First-principles data

1. Ba4As2Br [R-3m]: r2SCAN+rVV10 mass density 4.16 g/cc, signed distance to the hull of all other phases (positive above) 44 meV/atom, cohesive energy of the solid 3.90 eV atom⁻¹, D(E_F) 0.23 per eV per atom
2. Y₈O₁₀(O₂)F₂ [C2/m]: DFT (r2SCAN) formation energy -3.8 eV atom⁻¹
3. Rb₄AsCl₃ [P2₁]: r2SCAN+rVV10 cell volume per atom 35 Å^3/atom
4. Yb(OH)Cl [P63mc]: r2SCAN+rVV10 net spin moment 0.0 μB per atom
5. Sr₁₁O₁₀S [R3̄m]: DFT (r2SCAN) theoretical energy gap 2.3 eV
6. Ta4W4CuCd [C2/m], (001) surface: DFT (r2SCAN) workfunction 4.2 eV
7. Rb₆Mo₂O₉ (rubidium molybdenum oxide) [Fm3̄m]: DFT (r2SCAN) cell volume per atom 23 Å^3/atom
8. Cs2LiAlAsP [Cmce]: hybrid DFT (HSE06) theoretical smallest direct gap 2.05 eV, theoretical band gap in the presence of spin-orbit coupling 1.99 eV
9. tau7-Fe₂Al₃Si₃, (010) facet, spin polarization neglected: DFT (r2SCAN) workfunction 4.5 eV
10. K2Na4BaSr2O6 [P-3m1]: r2SCAN+rVV10 mass density 3.77 g/cc, cohesive energy of the solid 3.91 eV atom⁻¹
11. Li₅Ru₄O₁₂ (lithium ruthenium oxide) [P2/m]: hybrid DFT (HSE06) theoretical smallest direct gap 1.72 eV
12. Ca7Ta16TeO48 [Cm]: DFT (r2SCAN) bulk modulus K 154 GPa
13. NaCdAlP₂ (sodium cadmium aluminum phosphide) [P2/m]: hybrid DFT (HSE06) theoretical smallest direct gap 2.02 eV
14. RaSnO₃ (radium tin oxide) [Pm3̄m]: G0W0 with spin-orbit coupling theoretical energy gap 2.4 eV
15. Ag₆Ge₂SiS₉ [Cc]: r2SCAN+rVV10 cell volume per atom 21 Å^3/atom
16. CsSc₂ThTe₂ (cesium scandium thorium telluride) [P4mm]: DFT (r2SCAN) bulk modulus K 37 GPa
17. YInTe₂ (yttrium indium telluride) [R3̄m], (0001) facet: DFT (r2SCAN) surface energy per unit area 0.1 J m-2
18. Li₂BeZnGa₂As₄ [P4̄m2], (101) facet: r2SCAN+rVV10 (remark: may be polar) surface energy per unit area 0.9 J m-2
19. MgNiO₂ (magnesium nickel oxide) [R3̄m]: hybrid DFT (HSE06) net spin moment 0.0 μB per atom
20. BiFeCl₄ (bismuth iron chloride) [C2/m]: DFT (r2SCAN) modulus of rigidity 6 GPa, tensile modulus 15 GPa
21. Ga₂ThI₆ (gallium thorium iodide) [P2₁/c]: r2SCAN+rVV10 mass density 5.17 g/cc, signed distance to the hull of all other phases (positive above) 36 meV/atom, cohesive energy of the solid 3.23 eV atom⁻¹
22. Mn₂C (manganese carbide) [P3̄1m], (213̄1) facet: DFT (r2SCAN) surface energy per unit area 2.0 J m-2
23. half-Heusler ScRhTe: r2SCAN+rVV10 mass density 7.48 g/cc, signed distance to the hull of all other phases (positive above) -80 meV/atom, cohesive energy of the solid 5.38 eV atom⁻¹
24. Fe₅Pt₄ intermetallic [C2/m]: DFT (r2SCAN) net spin moment 1.8 μB per atom
25. RhPt5Ge2 [P-1], (001) surface, slab: large: DFT (r2SCAN) H₂O adsorption energy (r2SCAN) -0.49 eV, NH₃ adsorption energy (r2SCAN) -1.08 eV, H₂O adsorption energy minus NH₃ adsorption energy with the r2SCAN meta-GGA functional 0.59 eV
26. Pd₃Se₈ (palladium selenide) [P2₁]: DFT (r2SCAN) modulus of rigidity 13 GPa, tensile modulus 32 GPa
27. MgInAsTe [R3m]: DFT (r2SCAN) bulk modulus K 46 GPa
28. Nb₂SnB₃ (niobium tin boride) [Cmmm]: DFT (r2SCAN) formation energy -0.6 eV atom⁻¹
29. Ca2CdSnTe4 [P4/mmm]: r2SCAN+rVV10 mass density 5.51 g/cc, signed distance to the hull of all other phases (positive above) 53 meV/atom, cohesive energy of the solid 3.50 eV atom⁻¹, D(E_F) 0.07 per eV per atom
30. Co₃PtC (cobalt platinum carbide) [Pm3̄m]: DFT (r2SCAN) modulus of rigidity 106 GPa, tensile modulus 275 GPa
31. Lu₂Sc₃O₇ (lutetium scandium oxide) [Cm], (101) facet: DFT (r2SCAN) surface energy per unit area 1.2 J m-2
32. Co₂H (cobalt hydride) [Pbcn]: DFT (r2SCAN) mass density 8.51 g/cc, signed distance to the hull of all other phases (positive above) 65 meV/atom, cohesive energy of the solid 3.86 eV atom⁻¹, D(E_F) 0.50 per eV per atom